{"compound": "InGaZnO4 quenched into the amorphous state at 270 K ps⁻¹", "system": "O atom (bonded to 1 Ga and 3 Zn at 1.88 to 2.11 Å), quenched, defect-free, sample ID 8", "method": "r2SCAN", "remark": "such values missed their lab check; a learned potential made the glass", "oxygen-17 quadrupolar coupling C_Q [MHz]": -1.65, "asymmetry parameter of the nuclear quadrupole interaction": 0.59}